DFT results

| formula | symmetry | system | functional | remark | result | measured |
|---|---|---|---|---|---|---|
| Pd3S | Cmcm | [100] axis strained by +3%, remaining dimensions unchanged | r2SCAN+SOC | - | density of states N(E) averaged over approximately E_F ± 0.2 eV 0.382 states/eV per atom | - |
| Zr2GaB | R-3m | (11-20) in-plane biaxial strain of +1% | DFT-r2SCAN | - | lattice constant c 20.57 Å; density ρ 6.082 g/cm^3; average nearest-neighbour interatomic distance 2.527 Å; shortest Zr–neighbor distance in the first coordination shell 2.404 Å; maximum first-shell bond length around zirconium 2.426 Å; ε_⊥ (normal to the (11-20) plane) -0.647 % | - |
| Ac2HfN2S2 | I4/mmm | - | DFT-PBEsol | - | electron effective mass 0.40 m₀ | - |
| HfNF | R-3m | - | SevenNet-0 (machine-learned potential) | without LO-TO splitting | top zone-centre optical mode 568 1/cm | - |
| Mn2Co3Ge | P-3m1 | at 6 GPa | rVV10 | - | atomic volume 11.6 Å^3/atom | - |
| TaCo2 | Fd-3m | (001) in-plane biaxial strain of +1.5% | HISS | - | calculated band gap 0.00 eV | - |
| Mn5Ge | R32 | - | MACE-MPA-0 (machine-learned potential) | not the ground state | bulk modulus K 146 GPa | - |
| HfV2N | Cmmm | - | DFT-PBEsol | - | formation energy per atom -0.88 eV atom⁻¹ | - |
| hexagonal ZnTiO3 | - | (0001) in-plane biaxial strain of +2% | DFT-HSE06 | - | calculated lowest direct band-gap energy E_dir 4.811 eV; energy difference ΔE with respect to the unstrained lattice 10.26 meV/atom; average in-plane normal stress (+ tensile, − compressive) 8.410 GPa | unstrained ZnTiO3 (R-3): band gap = 3.1 eV |
| Zn4AtI7 | Cm | - | DFT-r2SCAN | doubtful: it includes the strain energy of another functional's geometry | formation energy per atom -0.72 eV atom⁻¹ | - |
| ordered AlSe0.5S0.5 | P21/m | same cell size and shape as Ga2SeS | PET-OMAD-S+D3(BJ) (machine-learned potential) | - | bulk modulus K 45 GPa | - |
| VNi7 | P-6m2 | - | DFT-r2SCAN | - | atomic volume 10.6 Å^3/atom | - |